DFT results

Within DFT-PBE, a nanosheet of BiSb5Te9 (-2% uniaxial strain in its plane, at right angles to a shortest lattice vector) is found to have an electron affinity of 4.31 eV.

Within DFT-PBE, ZrSn2GeO8 (Cmm2) is found to have a CBM effective mass of 0.28 m_0.